LiAsTeS (No. 6) was studied in r2SCAN+D4, where its density equals 4.23 g/cm3.

BaAg2GaS4 (No. 121) was studied in r2SCAN+rVV10, where its E_form equals -0.98 eV/atom.